Within r²SCAN, VWRh6 [No. 187] is found to have an unscreened Drude plasma energy of 4.77 eV, a minimum principal-axis bare plasma energy ħω_p,min of 4.64 eV, a first (lowest) plasmon energy of 9.99 eV, a solar absorptance α_s (opaque) of 33 %, a visible light transmission (VLT) through a 10 nm film of 6 % and a hyperbolic window width of 0.00 eV.

Within r²SCAN, V2ReRu [No. 123] is found to have an unscreened Drude plasma energy of 5.34 eV, a minimum principal-axis bare plasma energy ħω_p,min of 4.96 eV, a first (lowest) plasmon energy of 11.84 eV, a solar absorptance α_s (opaque) of 37 %, a visible light transmission (VLT) through a 10 nm film of 13 % and a hyperbolic window width of 0.00 eV.

CaMgZn [No. 189] was studied in r²SCAN, where its unscreened Drude plasma energy equals 5.06 eV, its minimum principal-axis bare plasma energy ħω_p,min equals 4.79 eV, its first (lowest) plasmon energy equals 10.79 eV, its LSPR quality factor −ε′/ε″ (λ = 633 nm) equals 0.79, its solar absorptance α_s (opaque) equals 25 % and its visible light transmission (VLT) through a 10 nm film equals 31 %.

Sc6In2B [No. 225] was studied in r²SCAN, where its unscreened Drude plasma energy equals 1.77 eV, its first (lowest) plasmon energy equals 13.09 eV, its LSPR quality factor −ε′/ε″ (λ = 633 nm) equals 0.12, its solar absorptance α_s (opaque) equals 49 %, its visible light transmission (VLT) through a 10 nm film equals 32 % and its average imaginary part of the interband relative permittivity (800–2500 nm) equals 26.